| Crystal | System | Functional | Remark | Result |
|---|---|---|---|---|
| a free-standing (011) film of 3 cation layers cut from non-polar orthorhombic (Pbcn) HfO2 | indexed on a 4.9 × 5.7 × 5.2 Å cell, bare | one-shot HSE06 on r²SCAN+rVV10 orbitals and geometries | not checked against measurements; the film left that phase as it relaxed, and what it became depends on the search | slab energy in excess of the bulk crystal divided by the total area of both surfaces 1.468 J/m2; excess energy over the monoclinic bulk crystal (space group P21/c) 1221.0 meV per cation |
| T-phase (P42/nmc) ZrO2 (100) film with 8 layers of metal ions and vacuum on both sides | 3.6 × 3.6 × 5.2 Å cell setting, bare surfaces, lateral lattice parameters relaxed, areas from the unrelaxed slab | HSE06 on r²SCAN+rVV10 geometries | not checked against measurements; the film left that phase as it relaxed, and what it became depends on the search | slab energy in excess of the bulk crystal divided by the total area of both surfaces 0.753 J/m2; excess energy over the monoclinic bulk crystal (space group P21/c) 315.3 meV per cation; unsigned vacuum potential jump ΔV_vac between opposite faces 0.00 eV |
| T-phase (P42/nmc) Hf0.5Zr0.5O2 (001) film with 6 layers of metal ions and vacuum on both sides | indexed with a = 3.6 Å, b = 3.6 Å, c = 5.2 Å, alternating Hf/Zr layers, coverage of 1 HCl per 26 Å² surface cell on each side | r²SCAN on r²SCAN+rVV10 geometries | not checked against measurements; the film left that phase as it relaxed, and what it became depends on the search | surface excess energy per unit area relative to the parent crystal and gaseous HCl at 0 K, averaged over both sides 0.225 J/m2; relative energy ΔE taking the bulk m-phase (P21/c) and isolated HCl at 0 K as zero 173.6 meV per cation; ΔE per adsorbed HCl with respect to the clean film (negative when adsorption is favored) -1.923 eV |